DFT results

formula, system, theory, remark, "EB(Zr 3d5/2) (adsorbate-free surface E_vac = 0, calibrated to one experimental line) [eV]"
hydroxyl-covered monoclinic ZrO₂(1̄11) with a bridging OH density of 4.5 × 10¹⁴ cm⁻², "surface Zr atom (bonded to 6 O, and to O of the adsorbate; 1.2 Å below the adsorbate-free surface's top heavy atom) beside the adsorbed product of the step (O)2Zr(NEtMe)2* + H2O → (O)2Zr(NEtMe)(OH)* + HNEtMe (earlier: Zr(NEtMe)4 binds at O-H and loses NEtMe as HNEtMe, then the grafted group loses NEtMe as HNEtMe to another O-H), surface coverage 0.75 nm⁻²", PBEsol ΔSCF on r²SCAN+rVV10 geometries, "its lab check passed, but had no case like this; its calibration, in a metal, may not carry over; the product may have lower forms; less sure for a transition metal in a compound", 186.06